Heusler TiCu2Al, +1.5% uniaxial strain along [110] / HSE06 / DOS within ~0.2 eV of EF 0.337 states/eV per atom / Fermi-surface average of vF 6.399 10⁵ m/s / elastic strain energy 0.903 meV per atom / uniaxial stress (+ tensile, − compressive) 1.693 GPa
LaCr2Si2C in P4/mmm, +0.5% uniaxial strain along [001] / rMS-RPBEl / DOS within ~0.2 eV of EF 0.557 states/eV per atom / elastic strain energy 0.314 meV per atom / uniaxial stress (+ tensile, − compressive) 1.345 GPa
Sr2RuGa in R3m / PBEsol / DOS within ~0.2 eV of EF 0.832 states/eV per atom / Fermi-surface average of vF 3.504 10⁵ m/s
CuAuZnPbSe4 in I-4, on the lattice of CuAuZnGeSe4 / PBEsol / DOS within ~0.2 eV of EF 0.288 states/eV per atom
Mo2Ru3 in I4/mmm / HSE06 / DOS within ~0.2 eV of EF 0.770 states/eV per atom
CuNiH3 in Pm-3m, on the lattice of LiNiH3 / WC / DOS within ~0.2 eV of EF 0.153 states/eV per atom / highest spin moment of any atom 0.000 Bohr magnetons
GaAl4N2As3 in R3m, +1.5% biaxial strain in the (0001) plane, other dimensions held / LDA / DOS within ~0.2 eV of EF 0.055 states/eV per atom / elastic strain energy 5.005 meV per atom / average in-plane stress (σxx + σyy)/2 (tensile > 0) 3.046 GPa
CdSnSTe in Pmm2, on the lattice of CdHgSTe / TPSS / DOS within ~0.2 eV of EF 0.106 states/eV per atom
TaNi2B2 in I4/mmm / HSE12+SOC / DOS within ~0.2 eV of EF 0.334 states/eV per atom
D019 WCo3, -3% biaxial strain in the (0001) plane, other dimensions held / PBEsol / DOS within ~0.2 eV of EF 0.844 states/eV per atom / spin polarization near the Fermi level 0.67 % / highest spin moment of any atom 0.210 Bohr magnetons / elastic strain energy 51.53 meV per atom / average in-plane stress (σxx + σyy)/2 (tensile > 0) -26.55 GPa
TaMo3 in P2/m / LDA / DOS within ~0.2 eV of EF 0.457 states/eV per atom / Fermi-surface average of vF 7.464 10⁵ m/s
Fr2WOCl5 in I4mm, at 8 GPa / PBEsol / DOS within ~0.2 eV of EF 0.315 states/eV per atom
Ti3Cu4Si2 in P-62m, on the lattice of Ti3Cu4Ge2 / r2SCAN+SOC / DOS within ~0.2 eV of EF 0.468 states/eV per atom
InBiO2 in R-3m / HSE06 / DOS within ~0.2 eV of EF 0.131 states/eV per atom
Ti2MoVN4 in P3m1, on the lattice of Cr2MoVN4 / PBEsol / DOS within ~0.2 eV of EF 0.593 states/eV per atom
Mg3Ca in I4/mmm, on the lattice of Mg3Y / HSE06 / DOS within ~0.2 eV of EF 0.488 states/eV per atom
WCo3Al2 in P4/mmm, +1.5% biaxial strain in the (001) plane / HSE06 / DOS within ~0.2 eV of EF 0.174 states/eV per atom / elastic strain energy 8.102 meV per atom / average in-plane stress (σxx + σyy)/2 (tensile > 0) 7.319 GPa
Hf2SSe2Te in P3m1, +0.75% uniaxial strain along [11-20] / HSE06+D3(BJ) / DOS within ~0.2 eV of EF 0.132 states/eV per atom / elastic strain energy 0.497 meV per atom / uniaxial stress (+ tensile, − compressive) 0.846 GPa
Ti4RhPd in P4/mmm / OFR2 / DOS within ~0.2 eV of EF 0.654 states/eV per atom
Cu2MoBr6 in R-3, +1.2% biaxial strain in the (0001) plane / PBEsol+SOC / DOS within ~0.2 eV of EF 0.508 states/eV per atom / highest spin moment of any atom 1.797 Bohr magnetons / maximum absolute local orbital moment 0.062 Bohr magnetons
Cu3AsS4 in P-43m / optB86b-vdW / DOS within ~0.2 eV of EF 0.314 states/eV per atom
WC-type HfS, +2.4% biaxial strain in the (11-20) plane, other dimensions held / MS2 / DOS within ~0.2 eV of EF 0.061 states/eV per atom / elastic strain energy 21.43 meV per atom / average in-plane stress (σxx + σyy)/2 (tensile > 0) 8.601 GPa
InCuSb2 in Cmmm / TM / DOS within ~0.2 eV of EF 0.455 states/eV per atom
InGa2Zn in Pmmm / HSE12 (remark: doubtful: the k-mesh, or the interpolation on it, may be too coarse) / DOS within ~0.2 eV of EF 0.313 states/eV per atom / Fermi-surface average of vF 11.16 10⁵ m/s
PbGe3 in I-42d, on the lattice of SnGe3 / r2SCAN / DOS within ~0.2 eV of EF 0.031 states/eV per atom
IrRh in P-6m2 / LAK / DOS within ~0.2 eV of EF 1.506 states/eV per atom / Fermi-surface average of vF 4.035 10⁵ m/s
Mg2RuGa in Imm2 / HSE06 / DOS within ~0.2 eV of EF 0.170 states/eV per atom / Fermi-surface average of vF 7.454 10⁵ m/s
PtNO2F6 in Cmmm, at 4.5 GPa / r2SCAN+D3(BJ) / DOS within ~0.2 eV of EF 0.515 states/eV per atom / spin polarization near the Fermi level -93.28 % / highest spin moment of any atom 0.408 Bohr magnetons
SrMg6Al2 in P4/mmm / r2SCAN / DOS within ~0.2 eV of EF 0.356 states/eV per atom
Mg3Y2La in P4/mmm, on the lattice of Mg3Y2Sc / HSE06 / DOS within ~0.2 eV of EF 0.950 states/eV per atom
PtNi2Si4 in R-3m, at 6 GPa / r2SCAN+rVV10 / DOS within ~0.2 eV of EF 0.246 states/eV per atom
TiZrTaSe6 in P3m1, +1.5% biaxial strain in the (0001) plane / HSE06 / DOS within ~0.2 eV of EF 0.309 states/eV per atom